First-principles data

low-density amorphous InGaZnO4 (4.75 g/cm³), Zn atom (bonded to 4 O; 3.48 Å from the defect) at an O vacancy holding one H (charge -1; as H on metal; the missing O was bonded to 1 In, 1 Ga and 1 Zn; nearest metals Zn at 1.6 Å, Ga at 2.0 Å, In at 2.5 Å, Ga at 3.2 Å and Zn at 3.7 Å)
functional: r2SCAN
remark: not checked against measurements; a learned potential made the glass; metals trap two of the electrons, and in HSE06 such forms are almost never as stable as charge +1; without the cell's charged background, about 0.2 eV higher per unit of positive charge; with the core hole its sign may differ
initial-state Zn 1s binding energy relative to the average for zinc in the defect-free film: -0.01 eV
ΔE_B(Zn 1s, initial state) with respect to the same site in the defect-free cell: -0.43 eV

clean Cu(111) surface, inhibitor layer of ethanol (bound by EtOH → C2H5O* + ½ H2), 1.48 nm² surface unit cell
functional: optB88-vdW//r2SCAN+rVV10
remark: r2SCAN+rVV10 missed its lab check on layers' densities and losses
coverage at saturation, defined by site exhaustion or by further molecules gaining over 0.5 eV less than the first: 5.4 molecules per nm²